Computed values

AuPd (R3̄m), neutral hydrogen in an interstitial position, supercell size: 32 atoms, chemical potential limit: Au-rich | optB88-vdW (remark: doubtful: it includes the strain energy of another functional's geometry) | formation energy E_f -0.13 eV
ordered Mo₀.₇₅W₀.₂₅S₂ (Imm2), neutral molybdenum self-interstitial, relative to the pure elements, supercell of 24 atoms | rVV10 (remark: doubtful: the cells may differ in a second way, such as a distortion that only some of them made, so their differences needn't come from the stated change) | formation energy E_f 2.56 eV